First-principles data

## AlPdMg₄ (I422, tetragonal)
MACE-MPA-0 (machine-learned potential) results
shear modulus (Hill average): 20.96 GPa
Young's modulus (Hill average): 56.05 GPa
elastic constant C11: 73.52 GPa
elastic constant C12: 59.86 GPa
elastic constant C13: 36.43 GPa
elastic constant C33: 103.5 GPa